DFT results

Compound; Theory; Fraction of the positive thermal expansion canceled by negative-Grüneisen modes at 300 K (PBEsol) [%]
PbFCl-type barium fluoride iodide; PBEsol; 0.0